Crystal	Space group	System	Functional	Result
NaCaAlH₆	F-43m, no. 216	-	PBEsol	enthalpy of formation -0.30 eV atom⁻¹
Si in Ge(001) at +1% strain under I at Δμ = −0.39 eV	-	-	r2SCAN	surface energy (E_surf) 0.686 J/m2; phase-boundary distance 0.32 eV; ΔE_seg -0.0975 eV
RbLiF₂	C2/c, no. 15	-	r2SCAN	ε∞ (r2SCAN) 2.00
TlYTe₂	P-3m1, no. 164	-	r²SCAN+rVV10	enthalpy of formation -1.21 eV atom⁻¹
C in GaN	-	-	VASP (PBE+U)	defect energy level relative to the valence band maximum 0.8810 eV; energy barrier for hole capture 0.205 eV; log₁₀ of the hole capture coefficient Cp -6.81 cm³/s; peak temperature in the DLTS spectrum 402 K
spinel CdIn2O4	Fd-3m	-	r²SCAN+rVV10	net magnetization 0.00 μB per atom
ATO-type SiO₂ containing 6 bridging NH groups	-	-	r²SCAN-D4	elastic stiffness under uniform volumetric strain 32.7 GPa
LiZr₂Te₃(10-10) slab	P6₃/mmc, no. 194	-	r²SCAN+rVV10	surface energy per unit area 0.65 J/m2
Rb₃LuBr₆	P2₁/c, no. 14	-	HSE06	calculated energy gap 5.77 eV
RbLiZnO₂	I-4m2, no. 119	hydrogen at an interstitial site (Hᵢ)	the study of a defect in DD-RSH-CAM (on r²SCAN's structures)	interstitial H donor level below the CBM (DD-RSH-CAM) 0.77 eV; DD-RSH-CAM acceptor ionisation energy of the defect, measured from the valence band edge 5.12 eV; depth of the deepest CTL from the closest band edge (DD-RSH-CAM functional) 0.77 eV
AuZr₅N₃	P4/mmm, no. 123	-	r2SCAN	calculated density 8.51 g cm⁻³; decomposition energy ΔEd (compound minus competing phases) 48 meV atom⁻¹; cohesive energy (E_coh) 6.59 eV atom⁻¹; D(EF) 0.32 per eV per atom
SnSe with 10^16 sodium dopant atoms per cubic centimetre, synthesized at 540 °C with the anion share set to 1	-	-	HSE (33% exact exchange) defect energies in mass action	log10 of the free hole concentration p in cm⁻³ 19.21; log10 of the compensating charge density in cm⁻³ 14.59
Cs₂NiCuAs₂(010) slab	Pmc2₁, no. 26	-	r2SCAN	surface energy per unit area 0.23 J/m2
Hg5In5As6Se4	P-4m2	(001) surface, another cut	PBE	surface energy per unit area 0.63 J/m2
Lu₃Zr	I4/mmm, no. 139	-	PBE	cell volume per atom 27.0 A^3/atom
CuBe₂AlTe₄	I-42m, no. 121	-	HSE06	calculated smallest valence-to-conduction band separation at the same k-point 2.45 eV